According to PBEsol, CuPt$_2$SrSi$_2$ [P$\bar{3}$m1] has a formation energy per atom of -0.76 eV/atom. According to PET-OMat-S (machine-learned potential), InCuSbS$_4$ [Imma] has a formation energy per atom of -0.33 eV/atom. According to PBEsol, Ti$_2$Sn$_2$AuAg$_3$Te$_8$ [C2] has a formation energy per atom of -0.17 eV/atom. According to HSE06, K6O2Se [P-31m] has a formation energy per atom of -1.03 eV/atom. According to PBEsol, Pb$_6$S$_5$Te [C2/m] has a formation energy per atom of -0.51 eV/atom. At the BEEF-vdW level, CuNi$_2$Co [R$\bar{3}$m] (remark: doubtful: it includes the strain energy of another functional's geometry) shows a formation energy per atom of 0.03 eV/atom. According to mBEEF, titanium aluminide (TiAl) [Pmma] (remark: doubtful: it includes the strain energy of another functional's geometry) has a formation energy per atom of -0.34 eV/atom. Experimentally, TiAl (P4/mmm) has a formation enthalpy of -75 kJ/mol, or -0.389 eV/atom (298 K). According to vdW-DF-cx, HgCd$_5$Te$_6$ [P31m] (remark: doubtful: it includes the strain energy of another functional's geometry) has a formation energy per atom of -0.28 eV/atom. At the PBEsol level, AgZrHf [P4/mmm] shows a formation energy per atom of -0.13 eV/atom. According to PBEsol, YNi4Sn6 [I-42m] has a formation energy per atom of -0.36 eV/atom. According to PBEsol, Sm$_6$O$_6$TeS$_2$ [P$\bar{3}$1m] has a formation energy per atom of -2.79 eV/atom. At the rSCAN level, lutetium pyrogermanate (Lu$_2$Ge$_2$O$_7$) [C2/m] (remark: doubtful: it includes the strain energy of another functional's geometry) shows a formation energy per atom of -2.86 eV/atom.